DFT results

When orthorhombic magnesium silicon nitride (Pna2_1) ((010) in-plane biaxial strain of +2.4%, no out-of-plane cell relaxation) is calculated with PBEsol, the total energy per atom referenced to zero strain is 14.41 meV atom⁻¹ and the average in-plane stress (σxx + σyy)/2 (tensile > 0) is 8.670 GPa.